Task: estimate the HSE06 result for the Ti_Hf-Ba_Hf complex in monoclinic HfO2 (charge -1, spin 1/2, about C1 symmetry, nucleus: Hf with 7 O at 2.04 to 2.20 Å, 2.15 Å from the atom with the most spin) (remark: this charge is never the stable one).
Answer: net unpaired spin inside the atomic Voronoi polyhedron -0.007 electrons, p-orbital spin population in the atom's PAW sphere -0.001 electrons and d contribution to the site's PAW-sphere spin magnetisation -0.006 electrons